First-principles data

Task: estimate the HSE06 ΔSCF on r²SCAN geometries result for an O atom (neighbours Zn at 1.90 Å (which has 4 O), Zn at 1.97 Å (4 O), Zn at 2.01 Å (4 O), In at 2.27 Å (6 O)) in a-InGaZnO$_4$ cooled at a rate of 270 × 10¹² K/s (defect-free quenched configuration #3) (remark: not checked against measurements; a learned potential made the glass).
Answer: O 1s core-level binding energy shift relative to the O average in the defect-free film 0.20 eV